{"formula": "4H-carborundum", "sg": "P63mc, hexagonal", "case": "yttrium incorporated on the carbon sublattice (Y_C), 4H, C k site, +3 charge state, off-center Y, resembling a vacancy–interstitial pair, free-carrier scattering neglected, defect concentration 1×10²⁰ cm⁻³, 300 K, RTA", "xc": "PBEsol (partly with r2SCAN force constants) + T-matrix and Boltzmann transport", "remark": "the same calculation in r2SCAN missed its lab check on dopants that give free carriers; the defect's scattering is probably a little low; from a small supercell, whose images affect the defect strongly; sensitive to a small gap between the defect's levels", "frequency below which phonons contribute 50% of κ_L [THz]": 2.0, "phonon mean free path at 50% cumulative thermal conductivity [nm]": 2000}
{"formula": "L12 ScPd3", "case": "DFT-r2SCAN optimised crystal structure", "xc": "r2SCAN with spin–orbit coupling + Boltzmann transport with a constant mean free path", "remark": "the same calculation in r2SCAN missed its lab check", "295 K Hall concentration (unsigned, from the mean Hall coefficient) [×10²² cm⁻³]": 2.38, "Hall mobility per nm of mean free path at 295 K [cm²/(V s)]": 2.16}